{"compound": "Fr2O2F6", "space_group": "P1", "method": "r2SCAN", "energy separation between the two highest valence bands [eV]": 0.28}